Simulation summary

When the band of the antisymmetric Co-O stretch of O bonded to three Co (2 modes per cell) at the reacting site after the step MoO2Cl2 → MoOCl2* + O* on Co(0001) with no preadsorbed species (0.8 nm² cell) is calculated with r2SCAN+rVV10 (remark: the product may have lower forms), the average bond length for the stretching mode is 1.855 Å and the k∥ (Cartesian, interatomic, along the bond) is 9.7 eV/Å².
When the band of the symmetric N-H stretch of hydrogen-bonded NH2 bonded to Si (2 modes per cell) at the reacting site before the step N-H* + SiMe3(NMe2) → N-SiMe3* + HNMe2 on NH2/NH-terminated β-Si3N4(10-10) (4.5 NH2 nm⁻², 4.5 NH nm⁻²) (1.3 nm² cell) is calculated with r2SCAN+rVV10, the average bond length for the stretching mode is 1.017 Å, the k∥ (Cartesian, interatomic, along the bond) is 39.5 eV/Å² and the H···N H-bond distance is 2.13 Å.